1. KN3 in P4/mmm: MS1 theoretical band gap 4.1 eV
2. monoclinic ordered W0.5Mo0.5Se2 in Cm, under 4 GPa pressure: r2SCAN+D3(BJ) lowest optical phonon at the zone centre (negative if imaginary) 105.9 cm⁻¹
3. rhombohedral Ge5SSe3Te in R3m, (0001)-plane biaxial strain: +1%: DFT-PBEsol lowest optical phonon at the zone centre (negative if imaginary) 29.53 cm⁻¹
4. K2NiF4-type Ca2SiO4 in I4/mmm, (100)-plane biaxial strain: -1%: rigid-ion Morse (force field) lowest optical phonon at the zone centre (negative if imaginary) 186.5 cm⁻¹